Task: estimate the HSE06+D3 result for a two-dimensional (2D) nanosheet of YHBrI (P-3m1) (N = 2 layers).
Answer: electron affinity χ 2.6 eV

Task: estimate the DFT (r2SCAN) result for a neutral S-site vacancy (site 2 of 10) in V3S5 (P1) (supercell size: 32 atoms) (remark: doubtful).
Answer: mean outward relaxation of the nearest neighbours around the defect 0.186 Å and largest displacement of a host atom 0.298 Å

Q: What does DFT (PBEsol) give for Hf2VPt(110) surface (P4/mmm) (4.6 Å thick film)?
A: The vacuum work function is 4.0 eV.

Q: What does hybrid DFT (HSE06) give for CaCu2GeS4(100) surface (I-42m) (14.5 Å thick film)?
A: The electron affinity χ is 3.5 eV.

Task: estimate the DFT (r2SCAN) result for Mg2ZnN2 (C2/m).
Answer: volume per atom 13 Å3/atom

Q: What does DFT (r2SCAN) give for a P dopant on a N site (next to 6 Ti) in Ti4NbCN4 (R-3m) (25% P doping)?
A: The density of states within about 0.4 eV of the Fermi energy is 0.431 states/eV per atom.

Task: estimate the MACE-MPA-0 (machine-learned potential) result for B substituting for P in ZrIrP (Pnma) (1 in 8).
Answer: ΔE_sub 1.1 eV

Task: estimate the DFT (PBEsol) result for a neutral Cl-on-Zr antisite in a sheet of ZrCl (supercell size: 36 atoms) (remark: doubtful).
Answer: vacuum work function 4.4 eV